Calculated properties

formula & space group & case & functional & remark & result \\
\hline
Pt4SeS3 & P-42m & (001) surface & DFT-r2SCAN & may be polar & surface energy σ 1.11 J m-2 \\
KLiHfO3 & Cmcm & - & r2SCANh & - & calculated VBM–CBM gap 5.67 eV \\